Formula & Symmetry & Case & Method & Result \\
\hline
Ba3Zn2S5 & P21/m, monoclinic & - & r²SCAN & density 4.43 g/cm^3; signed distance to the hull of all other phases (positive above) 39 meV atom⁻¹; atomisation energy per atom 4.20 eV/atom \\
bismuth copper oxytelluride (BiCuOTe) & P4/nmm, tetragonal & - & r²SCAN+D4 & formation energy per atom -0.6 eV/atom \\
Cu2HfIn & Fm-3m & - & r²SCAN & net magnetic moment μ 0.0 μB per atom \\
RbAgBr3 & I4/mmm, tetragonal & spin polarization neglected & HSEsol & formation energy per atom -0.9 eV/atom \\
CuVO3 & Im-3 & - & r²SCAN & density 5.74 g/cm^3; signed distance to the hull of all other phases (positive above) 75 meV atom⁻¹; atomisation energy per atom 5.26 eV/atom; total DOS at the Fermi energy 0.27 per eV per atom \\
V3MoIr2B4 & Pmm2, orthorhombic & - & r²SCAN & V/N 10 A^3/atom \\
SrIF & P4/nmm & - & GGA-PBE & V/N 30 A^3/atom \\
Mo3SeBr7 & P3m1, trigonal & - & r²SCAN+U+rVV10 & V/N 28 A^3/atom \\
Ru2ZrSi & Fm-3m & - & r²SCAN & net magnetic moment μ 0.0 μB per atom \\
WTc3N4Cl8 & C2 & - & r²SCAN & theoretical Eg 1.1 eV \\
K2MgSbI & Pmmn, orthorhombic & - & optB86b-vdW & density 3.33 g/cm^3; signed distance to the hull of all other phases (positive above) 56 meV atom⁻¹ \\
NaMn2HO2 & Cmc21, orthorhombic & - & HSE & theoretical Eg 3.6 eV \\
cesium hexafluorotantalate(V) (CsTaF6) & Fm-3m, cubic & - & r²SCAN & compression modulus 11 GPa \\
gamma-cuprous iodide & - & - & AFQMC on cohesion (against r²SCAN+rVV10) & AFQMC correction to the cohesive energy -0.11 eV/atom \\
K2Mn(SeO3)2 & R-3m, rhombohedral & - & r²SCAN+U & density 3.78 g/cm^3 \\
TiV2B2C & Cmmm, orthorhombic & - & r²SCAN & density 5.33 g/cm^3; signed distance to the hull of all other phases (positive above) 43 meV atom⁻¹; atomisation energy per atom 6.57 eV/atom; total DOS at the Fermi energy 0.29 per eV per atom \\